Calculations on Au replacing Rh (Au_Rh) (site 1 of 3) in IrRh5Pt4 (space group P4/mmm, #123) (5% Au) with r2SCAN yield an a of 2.732 Å, a cell length c of 19.45 Å, a mean dopant–neighbour distance over the 12 closest atoms of 2.771 Å and a ΔV_atom/V_atom of 0.636 %. Calculations on Ti2MnIr2CuGa2 (space group P-4m2) with r2SCAN yield an a of 4.228 Å and a cell length c of 6.096 Å. With r2SCAN, we obtain for ScZr3Rh12 (space group P4/mmm) an a of 3.924 Å and a cell length c of 15.68 Å. With r2SCAN, we obtain for Heusler NbCo2Al (space group Fm-3m, #225) an a of 5.935 Å. Measurements on NbCo2Al (Fm-3m) find a = 5.946 Å (L2_1 (Heusler)).